DFT results

Task: estimate the transition-state theory on ωB97M-V//r2SCAN+rVV10 result for the reaction [C5H13O2Si]* + HfCl4 → Cl* + [C5H13O2Si]HfCl3* at a full inhibitor layer of trimethoxy(propyl)silane (bound by Si(nPr)(OMe)3 + H* → SiC5H13O2* + CH4O; 2.3 per nm²) on hydroxylated m-ZrO2(-111) with 4.5 × 10¹⁴ bridging OH/cm² (in-plane cell area 1.33 nm², pressure of the gas 10 Pa) (remark: not checked against measurements; from a constrained structure, not a true saddle; the constraint may raise the top; with estimated vibrations).
Answer: log10[k(250 °C)/s⁻¹] for the adsorbed precursor state reacting 2.3

Task: estimate the rev-vdW-DF2 on r2SCAN+rVV10 geometries result for one Sb adatom on free-standing monolayer 1H-MoS2 with one Mo replaced by Nb (remark: the same calculation in r2SCAN+rVV10 missed its lab check).
Answer: −ΔE_ads at the most stable site, relative to the free atom 1.47 eV, transition-state energy for penetration relative to the free atom 4.99 eV, ΔE_min (ref. adatom on pristine sheet) -0.98 eV and energy relative to an adatom on the pristine sheet at the transition state for passing through 5.48 eV

Task: estimate the LAK on r2SCAN geometries result for an O atom (bonded to 4 In; 3.26 Å from the defect) at an O vacancy holding two H (charge +2; as one H on metal and a hydroxyl; the missing O was bonded to 2 In and 1 Zn; nearest metals In at 2.1 Å, In at 2.1 Å, Zn at 2.6 Å, Zn at 3.6 Å and Zn at 3.6 Å) in amorphous InGaZnO4 of low density (5.53 g/cm³) (remark: such values missed their lab check; a learned potential made the glass).
Answer: ¹⁷O quadrupole coupling C_Q (eQV_zz/h) 2.60 MHz

Q: What does rev-vdW-DF2 give for the reaction MoO2Cl2* → MoO2Cl* + Cl* on Si-terminated tetragonal MoSi2(112) precovered with 12.1 O per nm² (1.24 nm² cell) (remark: this method missed its lab check on clean surfaces' barriers; the surface itself rearranges; an adsorbed state may be short-lived; it may split as it lands; the layer has a lower arrangement that the search missed; the saddle has no imaginary mode on a rigid slab; the layer rearranges into a higher form than its reference, and a lower one may exist; may include a further rebuilding of the surface; DFT didn't follow the whole path)?
A: The activation energy (Ea) relative to the adsorbed reactant state is 2.52 eV.

Q: What does r2SCAN+rVV10 give for the reaction Y-O + HF → Y-F + H-O of one molecule with one Y-O bond in amorphous Y2Si2O7 (at one 2.41 Å bond picked for a low transition state, with the attacked Y bonded to 8 O, and the leaving O to 1 Si and 3 Y at angles of 96°, 101° and 151° to the bond, before the molecule comes) (remark: a learned potential made the glass)?
A: The partial charge of the attacked yttrium from Bader analysis is 2.32 e and the net Bader charge on the departing O is -1.57 e.

Task: estimate the r2SCAN+rVV10 result for the reaction Mo(CO)6 → Mo(CO)5* + CO at a full inhibitor layer of butylamine (bound by BuNH2 + OH* → C4H10N* + H2O; 3.6 per nm²) on a-Al2O3 (7.2 OH/nm²) (1.11 nm² supercell) (remark: not checked against measurements; one patch of a glass that a learned potential made; the separated products may be too high; the slab has a lower form).
Answer: ΔEr for non-interacting reactants going to non-interacting products 0.70 eV

Task: estimate the ωB97M-V//r2SCAN+rVV10 result for the reaction Ru(chd)(CO)3 → Ru(chd)(CO)2* + CO (Ru(chd)(CO)3 = tricarbonyl(1,3-cyclohexadiene)ruthenium) on a-SiO2 (4.1 OH/nm²) (1.45 nm² supercell) (remark: not checked against measurements; one patch of a glass that a learned potential made; the slab has a lower form).
Answer: adsorbed-product state energy with respect to the isolated reactants 0.42 eV, ΔEr for non-interacting reactants going to non-interacting products 0.55 eV and ΔE_des (gaseous product) 0.12 eV

Q: What does DFT (r2SCAN) give for Ni_Zr at the (0001) I2 stacking fault in Zr (P63/mmc, #194)?
A: The distance between nickel and its closest atom, for Ni on the site nearest the fault plane is 2.753 Å, the nearest-neighbor distance of Ni far from the fault is 2.936 Å and the V_rel (far from the fault) is -15.2 Å³.

Task: estimate the ωB97X-D3(BJ) result for gaseous CoCp(C2H4)⁻ (doublet, anion of: (cyclopentadienyl)(ethylene)cobalt).
Answer: ZPE correction 3.647 eV

Task: estimate the r2SCAN+rVV10//rev-vdW-DF2 result for the reaction Ti(CH3NCH2)(N(CH3)2)Cl2* → Ti(N(CH3)2)Cl2* + CH3NCH2* on Al-terminated γ-TiAl(110) (remark: the same calculation in rev-vdW-DF2 missed its lab check; the slab's lower magnetic state isn't used).
Answer: activation energy (Ea) relative to the adsorbed reactant state 0.68 eV

Task: estimate the RPBE on rescaled rev-vdW-DF2 geometries result for the Si-terminated IrSi(011) slab with Al substituted at one Si site 4.5 Å below the surface (indices refer to a cell with b < a < c) (remark: the same calculation in rev-vdW-DF2 missed its lab check on pure metals).
Answer: Al-for-Si substitution energy vs. solid aluminum and silicon 0.28 eV

Task: estimate the a mean-field microkinetic model on optB88-vdW//rev-vdW-DF2 (worse than guessing on published processes) result for thermal ALD of TiSi2 on silicon-terminated TiSi2(111) (C54 structure) with TiI4 as the precursor followed by SiH3Cl as the co-reactant (doses: 10 Pa for 2 s then 100 Pa for 10 s, with 5 s purges) (remark: this model missed its lab check; some by-products' volatility is assumed; saturation is unsure, as dense layers rebuild the surface).
Answer: low-temperature edge of the ALD window for temperatures scanned from 50 to 400 °C 300 °C and highest temperature of the ALD window, scanned from 50 to 400 °C 400 °C

Task: estimate the hybrid DFT (HSE06) result for a Si dangling bond (backed by three Si, a model of the Pb1 centre) near the interface of SiO2 on Si(001) under 1.5% biaxial compression (z = 1.0 Å into Si, with z = 0 at interface 1) (remark: one site in one model; shallow levels aren't counted).
Answer: charge state of lowest formation energy with EF at the silicon valence band edge 1 e and stable charge state with the Fermi level at the conduction band minimum of Si 0.00 e

Task: estimate the r2SCAN + T-matrix result for W on Al's site in zinc-blende AlP (F-43m) (charge +1, 2 unpaired electrons) (remark: not checked against measurements; the defect's scattering is probably a little low; a weak resonance can come from the cell's size; leaves out scattering by the defect's spin or reorientation).
Answer: resonant frequency of phonon–defect scattering 2.3 THz

Task: estimate the r2SCAN + a Boltzmann size-effect model result for PtCu3 (Pm-3m) ((111) top surface, current in that plane and perpendicular to [10-1], single crystal with fully diffuse surfaces) (remark: not checked against measurements; its bulk resistivity comes from a calculation that missed its lab check).
Answer: electrical resistivity at T = 295 K for a square cross-section interconnect line with 5 nm width 21.5 μΩ-cm, electrical resistivity at T = 295 K for a square cross-section interconnect line with 10 nm width 12.5 μΩ-cm and electrical resistivity at T = 295 K for a square cross-section interconnect line with 20 nm width 7.80 μΩ-cm

Task: estimate the ωB97M-V//ωB97X-D3(BJ) result for the gas-phase dissociative ionization e⁻ + SiH(NEt2) → SiH + NEt2⁺ (rearranged) + 2 e⁻ (remark: not checked against measurements).
Answer: 0 K thermochemical threshold energy 9.14 eV

Q: What does RPBE ΔSCF on r2SCAN+rVV10 geometries give for a C atom (bonded to 4 Si of the surface) of reacted CF (split into C (on Si) and F (on Si)) on uncovered (111) face of CoSi2 with a terminal silicon–cobalt–silicon trilayer (0.91 nm⁻² coverage) (remark: its lab check passed, but had no case like this; other products may be lower)?
A: The C 1s binding energy (referenced to the Fermi level, calibrated to one measured line) is 282.70 eV.

Task: estimate the ωB97M-V//r2SCAN+rVV10 result for tricarbonyl(trimethylenemethane)ruthenium adsorbed on a full inhibitor layer of bis(dimethylamino)dimethylsilane (bound by SiMe2(NMe2)2 + H* → SiC4H12N* + C2H7N; 3.1 per nm²), less one molecule per cell, on amorphous Ta2O5 with 4.7 OH per nm² (1.27 nm² cell) (remark: not checked against measurements; one patch of a glass that a learned potential made; the slab has a lower form).
Answer: ΔE_ads for the molecularly adsorbed state (negative = stable) -0.56 eV

Task: estimate the HSE06 on r2SCAN geometries result for an O atom (bonded to 4 In; 3.82 Å from the defect) at interstitial H (charge -1; as a hydroxyl; nearest metals Zn at 2.3 Å, Zn at 2.6 Å, Zn at 2.6 Å, In at 2.7 Å and Ga at 3.0 Å) in amorphous InGaZnO_x (In/Ga/Zn molar ratio 5/1/3) (remark: such values missed their lab check; a learned potential made the glass; it may ionize in a larger cell; metals trap two of the electrons, and in HSE06 such forms are almost never as stable as charge +1).
Answer: ¹⁷O quadrupole coupling C_Q (eQV_zz/h) -2.27 MHz

Task: estimate the r2SCAN+rVV10 result for the reaction Ru(chd)(CO)3 → C9H7O3Ru* + H* (by C-H scission; Ru(chd)(CO)3 = tricarbonyl(1,3-cyclohexadiene)ruthenium) at a full inhibitor layer of butanal (bound by butanal → C4H7O* + ½ H2; 3.8 per nm²) on clean Ru(0001) (1.57 nm² supercell) (remark: not checked against measurements; a product has no bond to the surface, and might desorb; the inhibitors move aside, over an unknown barrier).
Answer: adsorbed-product state energy with respect to the isolated reactants 0.34 eV

Task: estimate the DFT (r2SCAN) result for a free-standing 0.77 nm thick (100) film of NiSi (Pnma) (12 atomic layers, both faces Si-terminated and cut 0.87 Å above the next Ni layer, with 5.4 H atoms/nm² adsorbed in an ordered layer on the top face, 300 K, current along [010]) (remark: not checked against measurements).
Answer: width-normalised Sharvin conductance GSh/W 6.36 G₀/nm, ballistic electrical conductance divided by cross-section area 0.642 ×10¹⁵ S/m², ballistic conductance per area normalized to the bulk value 1.13, CRTA conductivity divided by the bulk value at identical τ 0.622 and fraction of the adsorbate-free film's ballistic conductance along the same lattice direction 0.982

Task: estimate the r2SCAN ΔSCF on r2SCAN+rVV10 geometries result for a Si atom (bonded to 3 C and Cl) of intact adsorbed SiMe3Cl on bare Co(0001) (coverage 1.19 per nm²) (remark: its lab check passed, but had no case like this; at best metastable, as a reacted form is lower; the hole is probably overscreened in this small cell).
Answer: Si 2p3/2 binding energy (referenced to the Fermi level, calibrated to one measured line) 101.25 eV

Q: What does r2SCAN+rVV10 give for the etch reaction Mo(s) + 3 Hhfac(g) → Mo(hfac)3(g) + 1.5 H2(g) of bulk Mo (Im-3m)?
A: The overall reaction energy per atom removed is -1.38 eV.

Q: What does DD-PBE0 on HSE06 geometries give for N on O's site in HfZrO4 (Pc) (polar orthorhombic phase, Hf and Zr in alternate (001) planes, charge +2, spin 1/2, on the O site with 2 Hf and 1 Zr at a mean 2.11 Å, about C1 symmetry, nucleus: Hf with 7 O at 2.07 to 2.28 Å, 3.1 Å from the atom with the most spin)?
A: The spin-up minus spin-down electron count in the atom's Voronoi cell is 0.008 electrons.